| Compound | Symmetry | Theory | Result |
|---|---|---|---|
| NbB2 | Cmmm | DFT (PBE) | D(E) averaged from about 0.4 eV below to about 0.4 eV above E_F 0.339 states/eV per atom; polarization-averaged intraband plasma energy 8.391 eV; direction-averaged resistivity scaling figure of merit (ρ_0λ) 6.088 10⁻¹⁶ Ω m² |
| rhombohedral Fe2Co2PdPtMn2 | No. 160 | DFT (PBEsol) | D(E) averaged from about 0.4 eV below to about 0.4 eV above E_F 0.973 states/eV per atom; spin polarization near the Fermi level -31.32 %; largest single-site spin moment (m_max) 3.455 Bohr magnetons |